Calculations on ordered AlP0.5As0.5 (space group R3m) with GGA-PBEsol yield a cell volume per atom of 21.7 A^3/atom.
Calculations on a neutral Ti vacancy in Ti3Se4 (space group P63/m) (28-atom cell) with GGA-PBE yield a near-Fermi-level density of states (DOS, window half-width ≈ 0.4 eV) of 0.677 states/eV per atom.
As measured, SnO2 (P42/mnm) has an electron affinity of 4.8 eV. Calculations on the (100) surface of rutile SnO2 (space group P42/mnm) (d_slab = 4.8 Å) with revPBE yield an E_vac − E_CBM of 5.98 eV.
With PW91, we obtain for the (010) surface of ordered Ta0.5Nb0.5 (space group Cmme) (d_slab = 7.0 Å) a near-Fermi-level density of states (DOS, window half-width ≈ 0.2 eV) of 1.429 states/eV per atom.